Calculated properties

formula & case & functional & remark & etch product desorption energy [eV] \\
\hline
InF3(01-12) & reaction In(dmae)2* + F* → In vacancy + InF(dmae)2(g) (dmae = 2-dimethylaminoethoxide) at a top In atom (originally bonded to 6 F), 1.17 nm² cell & ωB97M-V//r2SCAN+rVV10 & not checked against measurements & 4.92 \\
α-AlF3(11-20) & reaction Al(NMe2)3* → Al vacancy + Al(NMe2)3(g) at a top Al atom (originally bonded to 5 F), 1.39 nm² cell & ωB97M-V//r2SCAN+rVV10 & not checked against measurements; a state may be metastable & 3.46 \\
fluorinated monoclinic HfO$_{2}$($\bar{1}$11) surface at a F coverage of 18.3 nm⁻² & reaction HfCl* + 3 F* → Hf vacancy + HfF3Cl(g) at a top Hf atom (originally bonded to 6 F; already out on the surface, 6.3 Å from its lattice site), rebuilt surface geometry, in-plane cell area 1.31 nm² & RPBE//r2SCAN+rVV10 & not checked against measurements; the surface has many rebuilt forms, and lower ones may exist; the surface is metastable, as it has a lower form & 0.80 \\
fivefold site on the (100) surface of ScF$_{3}$ & reaction Sc(THF)* + 3 F* → Sc vacancy + ScF3(THF)(g) at a top Sc atom (originally bonded to 5 F), surface unit cell of 1.62 nm² & rev-vdW-DF2//r2SCAN+rVV10 & not checked against measurements; includes a rearrangement of the surface; the vacancy's form may be peculiar to r2SCAN+rVV10 & 5.24 \\
β-ZrF4(100) & reaction Zr(acnac)3* + F* → Zr vacancy + ZrF(acnac)3(g) (acnac = 4-iminopent-2-en-2-olate) at a top Zr atom (originally bonded to 6 F), 1.54 nm² cell & RPBE//r2SCAN+rVV10 & not checked against measurements; a state may be metastable; crowded by its periodic images & -1.72 \\
CdF$_{2}$(111) slab & reaction Cd(NH3)* + 2 F* → Cd vacancy + CdF2(NH3)(g) at a top Cd atom (originally bonded to 7 F), surface unit cell of 1.50 nm² & HSE06-D3(BJ)//r2SCAN+rVV10 & not checked against measurements & 4.50 \\
LaCl$_{3}$(10$\bar{1}$0) slab & reaction La(CF3COO)3* → La vacancy + La(CF3COO)3(g) at a top La atom (originally bonded to 8 Cl), surface unit cell of 1.96 nm² & r2SCAN+rVV10 & not checked against measurements & 5.20 \\
fluorinated α-Al2O3(0001), with 15.3 F per nm² & reaction Al(OiPr)2* + F* → Al vacancy + AlF(OiPr)2(g) at a top Al atom (originally bonded to 3 O and 3 F), 1.37 nm² cell & RPBE//r2SCAN+rVV10 & not checked against measurements; a state may be metastable & 0.83 \\
CuCl(110) slab & reaction Cu(PEt3)* + Cl* → Cu vacancy + CuCl(PEt3)(g) at a top Cu atom (originally bonded to 3 Cl), surface unit cell of 1.60 nm² & rev-vdW-DF2//r2SCAN+rVV10 & not checked against measurements; the whole slab distorted, so it may not be the real surface & 1.72 \\
bare β-Ga2O3(010) & reaction GaCl3(N2H4)2* + 3 H* (on O) → Ga vacancy holding 3 H + GaCl3(N2H4)2(g) at a top Ga atom (originally bonded to 3 O), 1.37 nm² cell & rev-vdW-DF2//r2SCAN+rVV10 & not checked against measurements; a state may be metastable; the surface is metastable, as it has a lower form & 3.60 \\
surface-fluorinated bixbyite Y$_{2}$O$_{3}$(111) (F coverage: 3.1 atoms/nm²) & reaction Y(HCOO)3* → Y vacancy + Y(HCOO)3(g) at a top Y atom (originally bonded to 3 O and 3 F), surface unit cell of 1.94 nm² & RPBE//r2SCAN+rVV10 & not checked against measurements; a state may be metastable & 4.34 \\
β-ZrF$_{4}$(100) with one added ZrF$_{4}$ unit & reaction Zr(NH2)4* → Zr(NH2)4(g) at the added Zr atom (originally bonded to 6 F), surface unit cell of 1.54 nm² & rev-vdW-DF2//r2SCAN+rVV10 & not checked against measurements; a state may be metastable & 3.21 \\
fivefold site on the (01$\bar{1}$2) surface of GaF$_{3}$ & reaction Ga(PEt3)* + 3 F* → Ga vacancy + GaF3(PEt3)(g) at a top Ga atom (originally bonded to 5 F), surface unit cell of 2.01 nm² & ωB97M-V//r2SCAN+rVV10 & not checked against measurements; a state may be metastable & 5.18 \\